{"formula": "zircon-type O4VY", "case": "Sn_V center, 1-in-6 replacement", "xc": "PBEsol", "net magnetic moment of the simulation cell (spin only) [μB]": 1.001, "maximum site-projected spin moment [μB]": 0.109}
{"formula": "AuCdRbS2", "sg": "Pcca", "case": "Au_Cd^0 center, 40-atom supercell", "xc": "HSE06", "average outward displacement of the defect's nearest neighbors [Å]": 0.009, "largest displacement magnitude among host-lattice atoms [Å]": 0.276}
{"formula": "FLaO4Te", "sg": "C2/m", "xc": "PBEsol", "elastic-constant Debye temperature T_D [K]": 210.6}
{"formula": "Co3Ga2Ge2", "sg": "C2/m", "xc": "HISS", "calculated VBM–CBM gap [eV]": 0.00}
{"formula": "RuTa4W", "case": "slab model of the (110) surface, thickness ~9 Å, Fe replacing the outermost Ru atoms", "xc": "HSE12s", "E_vac − E_F [eV]": 4.70}
{"formula": "Y6RuGa2", "sg": "P-62m", "case": "(10-10) surface, 20.0 Å film", "xc": "PBEsol", "specific surface energy [J m-2]": 1.13}
{"formula": "AgGaSe3Zn", "sg": "P1", "xc": "PBEsol", "volume per atom [Å3/atom]": 23.7}
{"formula": "Ge5Sn (001)", "sg": "P2_1/m", "case": "10.1 Å thick hydrogen-passivated film", "xc": "r2SCAN+rVV10", "remark": "doubtful: it includes the strain energy of another functional's geometry", "excess energy per unit surface area vs. the bulk and free H2 molecules [J m-2]": 0.408}
{"formula": "HfRuSb (110)", "sg": "F-43m", "case": "4.4-Å-thick slab", "xc": "PBEsol", "DOS within ~0.2 eV of E_F [states/eV per atom]": 1.212}
{"formula": "AgAlPd5", "sg": "P1", "xc": "EAM (force field)", "volume per atom [Å3/atom]": 15.3}
{"formula": "BaPPd2", "sg": "I4_1/amd", "case": "O_i^0 center, 32-atom supercell, referenced to the pure elements", "xc": "SevenNet-0 (machine-learned potential)", "defect formation enthalpy ΔH_f [eV]": -1.54}
{"formula": "Ba3MnO9Ti2", "sg": "P-3m1", "case": "Li_i^0 center, 45-atom supercell", "xc": "r²SCAN", "largest displacement magnitude among host-lattice atoms [Å]": 0.328}
{"formula": "YAgZrS4", "sg": "Imma", "xc": "PBEsol", "electron effective mass [m₀]": 0.26}
{"formula": "MoSi2Ta3", "sg": "Fmm2", "xc": "PET-OMat-S (machine-learned potential)", "formation energy from the elements [eV/atom]": -0.49}
{"formula": "ClCsF2 (010)", "sg": "Pnnm", "case": "7.6-Å-thick slab", "xc": "r2SCAN+D3(BJ)-ATM", "specific surface energy [J m-2]": 0.14}
{"formula": "CrO8SbSc2", "sg": "Cmmm", "case": "Ca_Sc center, 1-in-8 replacement", "xc": "r²SCAN", "cell parameter a [Å]": 6.536, "lattice constant b [Å]": 6.783, "lattice parameter c [Å]": 6.194, "mean dopant–neighbour distance over the 6 closest atoms [Å]": 2.240, "change in cell volume per atom [%]": 1.814}
{"formula": "IrPdRu", "sg": "P3m1", "xc": "LDA", "DOS within ~0.2 eV of E_F [states/eV per atom]": 1.079}
{"formula": "AuMg4Sc5", "sg": "P4/mmm", "case": "Vac_Au^0 center, 40-atom supercell", "xc": "HSE06", "DOS within ~0.4 eV of E_F [states/eV per atom]": 0.702}
{"formula": "AlTaTi (10-10)", "sg": "P6_3/mmc", "case": "15.8-Å-thick slab", "xc": "PET-OMat-S (machine-learned potential)", "specific surface energy [J m-2]": 2.21}
{"formula": "Sn3Sr5", "sg": "Fmmm", "case": "Sn_i^0 center, Sn-rich case, periodic cell with 32 atoms", "xc": "r²SCAN", "defect formation enthalpy ΔH_f [eV]": 0.41}
{"formula": "InPt2SrZn", "sg": "I-4m2", "case": "Cu_Zn center, 1-in-5 replacement", "xc": "PBEsol", "DOS within ~0.4 eV of E_F [states/eV per atom]": 0.427}
{"formula": "AlRu4Ti3", "sg": "Fmmm", "xc": "r²SCAN", "DOS within ~0.4 eV of E_F [states/eV per atom]": 0.418}
{"formula": "CCs6P5Pt3", "sg": "P1", "case": "intermediate pair configuration", "xc": "WC", "remark": "doubtful: it includes the strain energy of another functional's geometry", "energy change ΔE on forming the pair from isolated defects [eV]": -0.503}
{"formula": "Ga2InSSeTe", "sg": "Cm", "xc": "MS2", "remark": "doubtful: it includes the strain energy of another functional's geometry", "excess enthalpy over a mechanical mixture of Cm InGa2Te2Se and Cm InGa2S2Se [meV atom⁻¹]": 7.201}